compound  system  functional  remark  result
bare RuAl (110) substrate  surface Ru atom (bonded to 6 Al and 4 Ru, and to S of the adsorbate; 0.1 Å above the adsorbate-free surface's top heavy atom; one of 2 alike) beside intact adsorbed H2S, coverage 1.00 per nm²  PBEsol ΔSCF on r2SCAN+rVV10 geometries  its lab check passed, but had no case like this; its calibration, in a metal, may not carry over; at best metastable, as a reacted form is lower  Ru 3d5/2 binding energy (referenced to the Fermi level, calibrated to one measured line) 278.84 eV
bare Ru(0001)  surface Ru atom (bonded to 9 Ru, and to Cl of the adsorbate; level with the adsorbate-free surface's top heavy atom; one of 8 alike) beside the adsorbed product of the step TiCl2* → TiCl* + Cl* (earlier: TiCl4 dissociates at its bond to Cl, then the fragment gives Cl to the face), coverage 0.99 per nm²  RPBE ΔSCF on r2SCAN+rVV10 geometries  its lab check passed, but had no case like this; the product may have lower forms  Ru 3d5/2 binding energy (referenced to the Fermi level, calibrated to one measured line) 279.76 eV; Ru 3d5/2 BE shift from the substrate signal -0.23 eV